| Formula | Symmetry | Theory | Remark | Maximum zone-center phonon frequency (no LO-TO splitting) [cm^-1] |
|---|---|---|---|---|
| Ag4Hg | Immm | HSE06 | without LO-TO splitting | 138 |
| GdIr2Ga2 | I4/mmm | PET-OMat-S (machine-learned potential) | without LO-TO splitting | 256 |
| InK2Br5 | C2, #5 | r2SCAN | without LO-TO splitting | 214 |
| LiGeF3 | R3m, #160 | PBEsol | without LO-TO splitting | 463 |